DFT results

Within DFT (PBEsol), amorphous Ru45Mo30N25 (melt-quenched) (remark: a learned potential made the glass) is found to have a ρ of 10.2 g/cc.

solid Fe(C10H14N)2 (C10H14N has SMILES c1cc[c-](CN2CCCC2)c1) (molecular crystal, space group Pbcn, 4 formula units per primitive cell) was studied in rev-vdW-DF2, where its mass density equals 1.393 g/cc, its smallest lattice constant equals 7.834 Å, its second largest of the lattice parameters a, b and c equals 12.094 Å and its longest cell axis length equals 17.729 Å.

Within DFT (PBEsol), randomly placed Ti atoms on Si sites in TiSi (Pnma) (12.0 per 100 lattice sites, or 24% of the Si sites, begun with parallel moments) (remark: the lattice partly rebuilt itself on relaxing; a cell changed shape, which a film might not allow; relaxed without spin) is found to have a mass density of 4.42 g/cc and a ΔV/V_0 vs. the defect-free crystal with equal site count (uncertainty ≥ 0.5 percentage points) of 4.3 %.